First-principles data

## Ir(111), with a quarter layer of O in fcc hollows (2×2), surface Ir atom (bonded to O and 9 Ir, and to Si of the adsorbate; 1.2 Å below the adsorbate-free surface's top heavy atom) beside intact adsorbed SiHCl3, coverage 0.98 per nm²
r2SCAN ΔSCF on r2SCAN+rVV10 geometries results
remark: its lab check passed, but had no case like this; partly dissociated, with a bond stretched by over 18%; at best metastable, as a reacted form is lower
iridium 4f7/2 electron binding energy below the Fermi level after calibration against a single experimental peak: 60.68 eV
Ir 4f7/2 binding energy shift relative to the substrate peak: -0.12 eV
Ir 4f7/2 initial-state shift vs. the substrate line: -0.31 eV
final-state relaxation term in BE(Ir 4f7/2) − BE(substrate Ir 4f7/2): 0.19 eV